crystal & method & remark & new Ni–H bond length in the first product [angstrom] & Mayer bond order of the first product's new nickel–hydrogen bond & Hirshfeld charge q(Ni) in the first product [e] \\
\hline
metathesis reaction NiHCl + BH$_3$ → NiH$_2$ + BH$_2$Cl in the gas phase & ωB97X-D3(BJ) & a ground state's spin is unsure & 1.54 & 0.93 & 0.29 \\